First-principles data

formula  symmetry  case  experimental value  method  result
Mn2GaAl  Pmmm  spins alternating (010) planes  -  PBE  density 6.419 g cm⁻³; mean nearest-neighbor separation 2.618 Å
HfMoN2  P-6m2  -  -  PBE  density 11.54 g cm⁻³; mean nearest-neighbor separation 2.202 Å; unit-cell edge length a 3.006 Å; c 5.563 Å; mean distance d_avg of the 6 nearest atoms from the Mo site 2.180 Å
NiCl2 (nickel(II) chloride)  P-3m1, No. 164  -  NiCl2 (phase not stated): band gap = 4.7 eV (charge-transfer gap)  MS2  calculated energy band gap 2.25 eV
NaLaZr2O6  Imm2  -  -  PBE0@PBE  calculated min. direct gap 6.511 eV